## initially bare Si0.5Ge0.5(100), with buckled dimers (p(2×2)), after adsorbing 3.3 Cl per nm², 1.23 nm² cell
r2SCAN+rVV10 results
remark: one random arrangement of the alloy; this method missed its lab check on level shifts
valence band maximum of the slab's upper half relative to vacuum: -5.83 eV
LUMO level of the upper half of the slab relative to vacuum: -5.28 eV

## 12.5 cat.% Y-doped tetragonal (P42/nmc) HfO₂ with charge-compensating vacancies on 3.12% of the oxygen sites and the dopants filling consecutive cation planes perpendicular to the c axis of the polar phase, σ = 0, Hf₂₈Y₄O₆₂ supercell
HSE06 on r2SCAN+rVV10 geometries results
remark: not checked against measurements; the tetragonal cell is distorted, and is tetragonal only on average
calculated band gap E_g (counting any defect levels): 5.96 eV

## hexagonal La₂O₃, N_O-Y_La associate, q = -1, O site (6 × La, 2.73 Å)
r2SCAN results
remark: such values missed their lab check
initial-state O 1s core-level shift ΔE_B with respect to the perfect crystal for the atom at 5.1 Å from the defect centre: -0.18 eV

## wurtzite CdSe, Pb_Cd center
G0W0 from r2SCAN + r2SCAN+rVV10 relaxation energies results
remark: spin-orbit coupling matters here, and is left out; a charge may not be stable; not converged with the cell's size; not checked against measurements
trap level E_t − E_v (2+/+): 0.31 eV

## cleavage by HF₂⁻ with NH₄⁺ of the Si–N bond of Si(OSiH₃)(NH₂)₂–NHSiH₃, a silicon oxynitride cluster, in aqueous medium, microsolvated by 3 additional H2O, c(preassociated etchant) = 1 mol/L, associative path
ωB97M-V/SMD//B3LYP-D4 results
remark: this method missed its lab check
E_el(reactant complex) − E_el(separated reactants): -53.8 kJ/mol
ΔE‡_el (separated reactants → TS1, Si-F bond formation): -47.9 kJ/mol
ΔE_elec of the first intermediate (adduct) vs. separated reactants: -115.1 kJ/mol
E_el(TS2, 2 H transfers) − E_el(separated reactants): -70.0 kJ/mol
electronic energy ΔE of intermediate 2 (adduct) referenced to the free reactants: -95.4 kJ/mol
electronic energy of TS3 (Si–F bond formation) relative to separated reactants: -80.4 kJ/mol

## wurtzite ZnO, Ru_Zn center, net magnetization 0 μB (q = +2), 1 μB (q = +1), metastable geometry for q = +1
HISS results
remark: a lower electronic state was found; from an extrapolated curve; such barriers missed their lab check, and real ones can be far lower
classical electron-capture energy barrier from the crossing of the configuration-coordinate curves, initial charge +2: 0.00 eV

## amorphous GeO₂ with one added Co atom, q = +2 e, averaged over the simulation cells
r2SCAN results
remark: not checked against measurements; a learned potential made the glass
effective migration barrier over 10 Å, measured from the lowest site: 1.37 eV

## interface model of monoclinic HfO₂(001) on a-SiO₂, O vacancy (charge +2; 0.6 Å into the amorphous SiO2 from the interface; nearest its centre are Hf at 2.1 Å, O at 2.2 Å and O at 2.4 Å) in a stack
PBEsol on HSE06 geometries results
remark: atoms' shifts narrowly missed their lab check; one small model of the interface
initial-state Si 2p BE with the defect minus that without it, for one atom 3.8 Å from the defect center: 0.56 eV
initial-state O 1s core-electron binding energy shift (ΔCEBE) induced by the defect on one atom lying 3.9 Å from its centre, the lower in value of 2 classes at that radius: 0.46 eV
initial-state contribution to the defect-induced O 1s binding-energy shift ΔE_B of an individual atom 3.9 Å from the defect center (algebraically higher of 2 distinct shifts at that distance): 0.81 eV
initial-state Si 2p BE with the defect minus that without it, for one atom 3.9 Å from the defect center: 0.98 eV
initial-state O 1s BE with the defect minus that without it, for one atom 4.0 Å from the defect center: 0.78 eV

## amorphous Si₂N₂O with surface densities of 1.7 NH₂, 3.4 OH and 3.4 NH per nm², intact adsorbed Hf(OMe)4, surface coverage 0.85 nm⁻²
r2SCAN on r2SCAN+rVV10 geometries results
remark: one small patch, and a learned potential made the glass; the surface is metastable, as it has a lower form
ΔE_vac relative to the adsorbate-free surface: -0.37 eV

## reaction Si₂H₆* → SiH₃SiH₂* + H* on Si-terminated NbSi₂(10-12) precovered with 7.8 CH₃O per nm², A = 1.53 nm²
r2SCAN+rVV10//rev-vdW-DF2 results
remark: the same calculation in rev-vdW-DF2 missed its lab check on clean surfaces' barriers; the surface itself rearranges; the barrier may be far too high, as the top wasn't joined to the reactant; no saddle, as the path falls straight to the products
energy of the highest point on the proposed path relative to the gas-phase reactant: 0.86 eV

## GaN(10-10) with each surface Ga terminated by one F and each surface N by one H, etch step *GaF + *NH + HF(g) + HF(g) → *GaF-F + *NH-H + HF(g) (HF splitting its H-F bond over GaF and NH, with a second HF as the proton's relay), in-plane cell area of 0.99 nm²
r2SCAN+rVV10 results
remark: not checked against measurements; a higher saddle may lie on the way; a lower path may exist; the saddle covers only a later part of the step; the saddle covers only part of the step
E(TS) − E(adsorbed products): 0.26 eV

## clean Al(111), ordered monolayer of the sulfonic acid C12H26O3S (R-SO3H → RSO3* + ½ H2, R = dodecyl), coverage 4.84 molecules nm⁻², 1 per surface cell
BEEF-vdW on rev-vdW-DF2 geometries results
remark: this kind of calculation missed its lab check; such changes were mostly too negative; a thicker slab binds a little more weakly
WF shift vs. uncoated substrate: -1.90 eV